Calculated properties

MgZrO3 (Pnma, no. 62) / HSE06 / calculated electronic band gap: 5.70 eV